| Crystal | System | Theory | Remark | Result |
|---|---|---|---|---|
| α-cristobalite SiO2(101) with 4.9 single silanols per nm² | reaction O-Zr(NEtMe)3* + H → O-Zr(NEtMe)2(NMeCHMe)* + H2 (hydrogen abstraction by a radical; following O-H* + Zr(NEtMe)4 → O-Zr(NEtMe)3* + HNEtMe; the grafted Zr is bonded to one O and one OH of the surface), 1.63 nm² cell | r²SCAN+rVV10 | - | post-step minus pre-step surface dipole moment per cell (outward positive, any released gas excluded) 0.07 e Å |
| Ge(100)-(2×1):H with one H per dimer atom | etch step (*Ge)2(*GeH)Ge• + PF5(g) → (*Ge)2(*GeH)GeF + PF4(g) (the dangling bond taking F from PF5), simulation cell of 1.28 nm² | r²SCAN+rVV10 | a state is metallic, and so sensitive to the k-mesh; other bonds change too | difference in outward supercell dipole between the transition state and the starting surface (TS minus surface) -0.66 e Å; Hirshfeld (stockholder) charge of the reacting germanium atom in the activated complex 0.10 e; Hirshfeld (stockholder) charge of the reacting phosphorus atom in the activated complex 0.45 e; Hirshfeld (stockholder) charge of the reacting fluorine atom in the activated complex -0.31 e |
| Si(100)-(2×1), with one H on each dimer atom | reaction Si-H* + AlEt3 → Si-Et* + AlHEt2 (ligand's swap with surface hydrogen), 1.18 nm² cell | r²SCAN+rVV10 | - | transition-state shift in the cell's outward dipole with respect to the surface before the reaction step 0.12 e Å; Hirshfeld net atomic charge of the reacting silicon in the activated complex 0.13 e; Hirshfeld net atomic charge of the reacting hydrogen in the activated complex -0.09 e; Hirshfeld net atomic charge of the reacting aluminum in the activated complex 0.38 e; Hirshfeld net atomic charge of the reacting carbon in the activated complex -0.15 e; post-step minus pre-step surface dipole moment per cell (outward positive, any released gas excluded) 0.13 e Å |
| fluorine-passivated Si$_{0.5}$Ge$_{0.5}$(100)-2×1 surface with a single F bonded to every dimer atom | etch step (*Ge)(*Si)GeF2 + HF(g) → (*Si)GeF3 + *GeH (HF breaking the Ge-Ge back bond; once the site has reacted with 1 F2), reacting Ge with initial Ge–F 1.72, 1.78 Å, Ge–Si 2.40 Å and Ge–Ge 2.43 Å, 2.43 Å bond cleaved, 1.22 nm² supercell | r²SCAN+rVV10 | one random arrangement of the alloy | difference in outward supercell dipole between the transition state and the starting surface (TS minus surface) -0.02 e Å; Hirshfeld (stockholder) charge of the reacting fluorine atom in the activated complex -0.10 e; Hirshfeld (stockholder) charge of the reacting hydrogen atom in the activated complex 0.04 e; outward supercell dipole with surface-bound products minus that of the starting surface -0.05 e Å |